We ran r2SCAN on zircon-type tantalum borate and found that its rise of pressure for each kelvin at fixed volume and 300 K by r2SCAN is 2.63 MPa/K. When Cs2ZnPdF6 (Fm-3m) is calculated with r2SCAN+rVV10, the rise of pressure for each kelvin at fixed volume and 300 K by r2SCAN is 3.84 MPa/K. We ran r2SCAN+rVV10 on MnThSbN (P4/nmm) and found that its rise of pressure for each kelvin at fixed volume and 300 K by r2SCAN is 2.00 MPa/K.